First-principles data

YSc2N3 (P4/nmm), (001) surface, 13.8 Å film | r²SCAN+rVV10 | electron affinity 2.50 eV
Rb3HCl2, film with its surfaces parallel to the (11-20) planes, thickness ≈ 9 Å, indexed as {110} in the underlying cubic cell, Tl substituted for the outermost Rb | HSE06 hybrid DFT | electron affinity 0.97 eV
PtSnS (Pca21), (100) surface, 15.3 Å film | DFT (PBEsol) | electron affinity 4.66 eV
(010)-oriented monoclinic In2Ga3N3As2 surface (No. 8), d_slab = 3.6 Å | DFT (PBEsol) | electron affinity 3.59 eV
SnS (P212121), (001) surface, 13.9 Å film | HSE06 hybrid DFT | electron affinity 3.30 eV [experimental value: SnS (Pnma): electron affinity 3.65 eV (single crystal, 300 K, XPS and IPES)]
tin platinum sulfide Sn2PtS6, neutral vacant Sn site in a sheet, cell size N_atoms = 27 | DFT (PBEsol) | electron affinity 4.72 eV
BaSiTe3 (P-1), (001) surface, 7.9 Å film | PBEsol+D3(BJ) | electron affinity 3.74 eV
(100)-oriented tetragonal radium magnesium fluoride Ra2MgF6 surface (No. 139), d_slab = 8.2 Å | r2SCAN meta-GGA | electron affinity 1.11 eV